Simulation summary

Ga3AlN2As2 (#42) | PBEsol | E_mix (ref. Ga2NAs and Al2NAs, both P-4m2) -1.762 meV per atom